| formula | system | theory | remark | result |
|---|---|---|---|---|
| hydrolytic cleavage of the germanium–silicon bond of the SiGe model compound GeH2(OH)-SiH3 facilitated by aqueous NH3 | 3 extra explicit H2O, [etchant] = 1 M, associative alternative to the lowest pathway found | ωB97M-V/C-PCM//B3LYP-D4 | this method missed its lab check; ωB97M-V's barriers for Ge and SiGe are far above those from measured etch rates | largest free energy barrier at 25 °C measured from the reactants or any preceding minimum 126.4 kJ/mol |
| the aqueous cleavage of the Ge-O bond of GeH(SiH3)2-OH (a cluster model of SiGe) by HF | 3 further explicit waters, etchant at 1 mol/L, associative path | ωB97M-V/C-PCM//B3LYP-D4 | this method missed its lab check | largest free energy barrier at 25 °C measured from the reactants or any preceding minimum 68.1 kJ/mol; log10 of the reaction rate per bond in 1/s from the Eyring equation at 25 °C with 1 M etchant 0.9 |
| rupture of the silicon–carbon bond of the low-k organosilicate model compound Si(OH)3-CH3 by the OH⁻ anion in an aqueous medium | etchant 1 mol dm⁻³, 1 additional explicit solvent water, associative mechanism | PBE0-D3(BJ)/SMD//B3LYP-D4 | this method missed its lab check; B3LYP-D4 and ωB97M-V disagree, so the saddle may be misplaced; with so few waters the barrier may be far off | largest free energy barrier at 25 °C measured from the reactants or any preceding minimum 117.5 kJ/mol; log10 of the reaction rate per bond in 1/s from the Eyring equation at 25 °C with 1 M etchant -7.8 |
| the aqueous cleavage of the Ge-O bond of Ge(GeH3)(OH)2-OGeH3 (a cluster model of germanium's native oxide) by water | 3 further explicit waters, in pure water, associative path | PBE0-D3(BJ)/SMD//B3LYP-D4 | this method missed its lab check | largest free energy barrier at 25 °C measured from the reactants or any preceding minimum 85.8 kJ/mol; base-10 logarithm of the per-bond Eyring rate (s⁻¹) in neat water at 25 °C -2.2 |
| the aqueous cleavage of the Si-H bond of Si(SiH3)(OH)2-H (a cluster model of silicon) by HF with H3O⁺ | 3 further explicit waters, etchant at 1 mol/L, its parts already together, an alternative to the lowest path found, associative path | ωB97M-V/SMD//B3LYP-D4 | this method missed its lab check | largest free energy barrier at 25 °C measured from the reactants or any preceding minimum 68.3 kJ/mol |
| aqueous cleavage of the B-O bond of [BF3-OSiH3]⁻ (a cluster model of borosilicate glass) by water (helped by H3PO4) | 3 extra explicit H2O, [etchant] = 1 M, direct route, no adduct | ωB97M-V/SMD//B3LYP-D4 | this method missed its lab check | largest free energy barrier at 25 °C measured from the reactants or any preceding minimum 121.3 kJ/mol; log10 of the reaction rate per bond in 1/s from the Eyring equation at 25 °C with 1 M etchant -8.5; log10 of the bimolecular Eyring rate constant per bond (L mol⁻¹ s⁻¹, 25 °C, dilute limit) -8.5 |
| In-O bond breaking by aqueous HF/H3O⁺ etchant in the In(OH)2(H2O)-OSi(OH)3 cluster model of In silicate | 3 extra explicit H2O, [preassociated etchant] = 1 M, via initial coordination of the entering group to the metal | ωB97M-V/SMD//B3LYP-D4 | this method missed its lab check; the metal has fewer neighbors than in many solids, so may react far more easily than its film; the metal may hold too few waters; ωB97M-V's barriers on metals are below measured ones; forms with a further bridge, which can be much lower, were left out | largest free energy barrier at 25 °C measured from the reactants or any preceding minimum 38.8 kJ/mol; log10 k (Eyring, per bond, k in s⁻¹, 25 °C, 1 M preassociated etchant) 6.0 |
| Hf-O bond-breaking step in wet etching of HfO2 (modeled by the HfF3-OHf(OH)3 cluster) by liquid water | hydrolysis in pure water, 3 additional explicit water molecules | ωB97M-V/SMD//B3LYP-D4 | this method missed its lab check; the metal has fewer neighbors than in many solids, so may react far more easily than its film; the metal may hold too few waters; ωB97M-V's barriers on metals are below measured ones; forms with a further bridge, which can be much lower, were left out | largest free energy barrier at 25 °C measured from the reactants or any preceding minimum 63.8 kJ/mol; base-10 logarithm of the per-bond Eyring rate (s⁻¹) in neat water at 25 °C 1.6 |
| the aqueous cleavage of the Si-Si bond of Si(OH)3-Si(SiH3)3 (a cluster model of silicon) by HF2⁻ | 3 further explicit waters, etchant at 1 mol/L, associative path | r2SCAN-D4/SMD//B3LYP-D4 | this method missed its lab check | largest free energy barrier at 25 °C measured from the reactants or any preceding minimum 42.1 kJ/mol; log10 of the reaction rate per bond in 1/s from the Eyring equation at 25 °C with 1 M etchant 5.4 |
| H3PO4-facilitated splitting of the Si–N linkage of Si(OH)3-NH2 (a molecular model of silicon nitride) by water in aqueous media | plus 3 explicit H2O, etchant conc. 1 M, proceeding associatively | r2SCAN-D4/SMD//B3LYP-D4 | this method missed its lab check; another of the molecules may react from a side branch more easily; ωB97M-V's Si-N barriers are far below those from measured etch rates | largest free energy barrier at 25 °C measured from the reactants or any preceding minimum 35.4 kJ/mol; log10 of the reaction rate per bond in 1/s from the Eyring equation at 25 °C with 1 M etchant 6.6 |
| SiHF2-SiH3 + HF2⁻ + NH4⁺ (aqueous Si–Si cleavage, Si cluster model) | 3 extra explicit H2O, [preassociated etchant] = 1 M, associative alternative to the lowest-energy path found | ωB97M-V/C-PCM//B3LYP-D4 | this method missed its lab check | largest free energy barrier at 25 °C measured from the reactants or any preceding minimum 78.4 kJ/mol |
| aqueous cleavage of the Si-O bond of Si(CH2CH2CF3)(OH)2-OSiH3 (a cluster model of a low-k film or a silane's monolayer) by H3PO4 | extra explicit H2O: 3, etchant: 1 M, path: second alternative to the lowest found, mechanism: associative | ωB97M-V/SMD//B3LYP-D4 | this method missed its lab check | largest free energy barrier at 25 °C measured from the reactants or any preceding minimum 88.2 kJ/mol |